Calculated properties

At the PBE+D3(BJ) level, Mo₃NbS₆Se₂ (No. 6) shows a volume per atom of 18.2 A^3/atom.